At the r²SCAN level, RbHS (Cmcm) (at 6 GPa) shows a computed smallest valence-to-conduction band gap at the same k-point of 3.538 eV. At the rev-vdW-DF2 level, 2H-stannic sulfide (P3̄m1) (-3% uniaxial deformation along [11̄00]) shows a volume per atom of 23 Å3/atom. According to GGA-PBEsol, monoclinic BiInF₄ (C2/c) has a computed electronic band gap of 2.2 eV. At the rVV10 level, monoclinic hafnium trisulphide (HfS₃) (P2₁/m) shows a volume per atom of 21 Å3/atom. According to DD-RSH-CAM, orthorhombic RbInBr₃ (Imm2) has a computed electronic band gap of 5.2 eV. At the PET-OMat-S (machine-learned potential) level, cubic Li₉NSe₃ (Pm3̄m) shows a lowest zone-center optical phonon frequency (negative if imaginary) of 121.5 cm⁻¹. At the r2SCAN+D3(BJ) level, Ga4TeSeS2 (R3m) shows a density of 4.667 g/cc, an avg. NN distance rNN of 2.428 Å, a lattice constant a of 3.756 Å, a c-axis length of 48.02 Å and an average of the 4 shortest interatomic distances from the Ga site of 2.444 Å. At the GGA-PBEsol level, rhombohedral ordered In₀.₆Ga₀.₄P₀.₄Sb₀.₆ (R3m) shows a volume per atom of 29 Å3/atom.